crystal, symmetry, case, method, remark, result
In3GaSe2S2, R3m, at 4.5 GPa, HSE06+D3(BJ), -, calculated smallest direct gap 1.694 eV
L12 Ni₃In, -, -, PBEsol, -, density of states within about 0.2 eV of the Fermi level 1.027 states/eV per atom; mean Fermi velocity 2.312 10⁵ m/s; spin polarisation near the Fermi level -46.44 %; largest spin moment on one atom 0.243 μB
Ag₂CS₃, "P2₁/m, no. 11", -, rVV10, without LO-TO splitting, highest zone-center phonon 874 cm-1
ZrCuSi₂, "P4/nmm, no. 129", -, PBEsol, -, density of states within about 0.2 eV of the Fermi level 0.423 states/eV per atom